Computed values

When an O atom (bonded to 1 Ga and 2 Zn; 3.81 Å from the defect) at an O vacancy (charge 0; the missing O was bonded to 2 In and 1 Zn; nearest metals In at 1.7 Å, In at 2.0 Å, Zn at 2.6 Å, Ga at 3.4 Å and Ga at 3.7 Å) in amorphous InGaZnO₄ is calculated with r2SCAN meta-GGA (remark: not checked against measurements; a learned potential made the glass; with the core hole its sign may differ), the initial-state O 1s core-level shift (CLS) from the mean O binding energy in the defect-free film is 0.58 eV and the O 1s binding energy shift in the initial-state approximation, relative to the same atom without the defect is 0.34 eV.